DFT (PBEsol) run on AlNbCN (space group P3m1), (11-20) surface, 9.7 Å film finished: surface energy σ = 1.7 J/m2
r2SCAN+rVV10 run on RbCs2AsF6(110) surface (space group Fm-3m), 6.6 Å film finished: surface energy σ = 0.2 J/m2
HSE06 hybrid DFT run on Ba2PtPd (space group P21/m), (010) surface, 9.2 Å film (remark: doubtful: it includes the strain energy of another functional's geometry) finished: surface energy σ = 0.6 J/m2
PET-OMat-S (machine-learned potential) run on ScHfIrCo (space group F-43m), (110) surface, 4.5 Å film finished: surface energy σ = 1.6 J/m2
BLYP run on WRu2Zn (space group Fm-3m), (110) surface, 6.4 Å film (remark: doubtful: it includes the strain energy of another functional's geometry) finished: surface energy σ = 1.9 J/m2
OFR2 run on AgFrF5(100) surface (space group C2/m), 13.3 Å film (remark: doubtful: it includes the strain energy of another functional's geometry) finished: surface energy σ = 0.1 J/m2
DFT (PBEsol) run on InBiSe3(100) surface (space group Pnma), 14.7 Å film finished: surface energy σ = 0.4 J/m2
r2SCAN+SOC run on KNaHg2Br6 (space group R-3), (11-20) surface, 3.6 Å film (remark: doubtful: it includes the strain energy of another functional's geometry) finished: surface energy σ = 0.1 J/m2
DFT (PBEsol) run on Cu3Ti(100) surface (space group Pmmn), 4.3 Å film finished: surface energy σ = 1.9 J/m2
HSE06 hybrid DFT run on PdRh5(101) surface (space group P4/mmm), 10.4 Å film (remark: doubtful: it includes the strain energy of another functional's geometry) finished: surface energy σ = 2.3 J/m2
HISS run on Ni4Pt5(001) surface (space group C2/m), 7.6 Å film (remark: doubtful: it includes the strain energy of another functional's geometry) finished: surface energy σ = 1.9 J/m2
DFT (PBEsol) run on CoAgF4(010) surface (space group Cmmm), 3.6 Å film (remark: not the ground state) finished: surface energy σ = 0.2 J/m2
DFT (PBEsol) run on Sr2PdCuAs2 (space group P-6m2), (11-20) surface, 6.3 Å film finished: surface energy σ = 1.1 J/m2
HSE06 hybrid DFT run on Pt3Ba(11-20) surface (space group R-3m), 4.5 Å film (remark: doubtful: it includes the strain energy of another functional's geometry) finished: surface energy σ = 1.3 J/m2
r2SCAN+rVV10 run on Ti5Mn4Co (space group P4/mmm), (110) surface, 4.2 Å film (remark: doubtful: it includes the strain energy of another functional's geometry) finished: surface energy σ = 2.2 J/m2
r2SCAN meta-GGA run on ZnCu2Sc2(100) surface (space group P4/mbm), 7.0 Å film finished: surface energy σ = 1.5 J/m2
PET-MAD-S 1.6 (machine-learned potential) run on AgGeSiP3(010) surface (space group Cm), 3.8 Å film finished: surface energy σ = 0.6 J/m2
PET-OMAD-S+D3(BJ) (machine-learned potential) run on Al2GaIn2Sb5(100) surface (space group I-4m2), 6.7 Å film finished: surface energy σ = 0.8 J/m2
rVV10 run on Au3Y2Ca(101) surface (space group P4/mmm), 10.1 Å film (remark: doubtful: it includes the strain energy of another functional's geometry) finished: surface energy σ = 1.3 J/m2
PET-MAD-S 1.6 (machine-learned potential) run on Sn2Ir2Zn(10-10) surface (space group P-3m1), 11.3 Å film finished: surface energy σ = 1.7 J/m2
r2SCAN+SOC run on ZrGe (space group Cmcm), (010) surface, 5.0 Å film (remark: doubtful: it includes the strain energy of another functional's geometry) finished: surface energy σ = 1.3 J/m2
mBEEF run on RhU2C2(001) surface (space group I4/mmm), 6.2 Å film (remark: doubtful: it includes the strain energy of another functional's geometry) finished: surface energy σ = 1.8 J/m2
MACE-MPA-0 (machine-learned potential) run on cesium magnesium tribromide(10-10) surface (space group P6_3/mmc), 13.1 Å film finished: surface energy σ = 0.1 J/m2
DFT (PBEsol) run on Cu2CaO3(100) surface (space group Pmmn), 4.1 Å film finished: surface energy σ = 0.8 J/m2
r2SCAN+D3(BJ) run on Zn2Mg3(100) surface (space group Immm), 8.8 Å film finished: surface energy σ = 1.1 J/m2
HISS+SOC run on potassium hexachloroniobate(IV) (space group P-3m1), (10-10) surface plane, 11.9 Å film (remark: doubtful: it includes the strain energy of another functional's geometry) finished: surface energy σ = 0.1 J/m2
EAM (force field) run on NiFe4(10-11) surface (space group R-3m), 8.4 Å film finished: surface energy σ = 1.6 J/m2
r2SCAN meta-GGA run on Fe2Zr2CSi2 (space group C2/m), (100) surface, 11.9 Å film (remark: doubtful: it includes the strain energy of another functional's geometry) finished: surface energy σ = 2.5 J/m2
HSE06 hybrid DFT run on MoMg3N3(001) surface (space group Cmcm), 11.1 Å film (remark: doubtful: it includes the strain energy of another functional's geometry) finished: surface energy σ = 0.9 J/m2
DFT (PBEsol) run on Ag2Cs3Cl3Br2(100) surface (space group I4/mmm), 10.2 Å film finished: surface energy σ = 0.1 J/m2
HSE06 hybrid DFT run on MgTaRh2 (space group P4/mmm), (110) surface, 8.6 Å film (remark: doubtful: it includes the strain energy of another functional's geometry) finished: surface energy σ = 1.9 J/m2
DFT (PBEsol) run on Sn2GaNb5(001) surface (space group C2/c), 11.5 Å film finished: surface energy σ = 2.0 J/m2